PET-OMat-S (machine-learned potential) gives Y<sub>3</sub>RhZn<sub>2</sub> [#123] (remark: without LO-TO splitting) a top optical phonon of 176 cm-1.